Computed values

- Ti2Zn (space group #189), at the lattice parameters of Ti2Al: PBEsol resistivity times mean free path, ρλ (along c) 13.65 10⁻¹⁶ Ω m²